Simulation summary

At the HSE06 hybrid DFT level, self-trapped holes (a peroxide at charge +2) in amorphous InGaZnO4 of low density (5.53 g/cm³) (remark: a learned potential made the glass; not checked against measurements, and a related check on crystals missed) shows a standard deviation over sites at the top of the valence band of the transition level (+2/0) of 0.23 eV and a standard deviation over sites at the top of the valence band of the transition level above valence band (+2/0) of 0.22 eV.